## Na2Te2 in No. 194
r2SCAN+rVV10 results
enthalpy of formation: -0.8 eV per atom
experiment: NaTe (phase not stated): formation enthalpy = -173.3 kJ/mol, or -0.8981 eV/atom

## BaAl4GeTe8 in No. 5
HSE06 hybrid DFT results
calculated electronic band gap: 2.1 eV

## GaAlO3 in Pna21, (011) surface
r2SCAN meta-GGA results
remark: may be polar
surface energy per unit area: 1.5 J m⁻²

## SrHo2Te3 in P63/mmc
r2SCAN meta-GGA results
enthalpy of formation: -1.7 eV per atom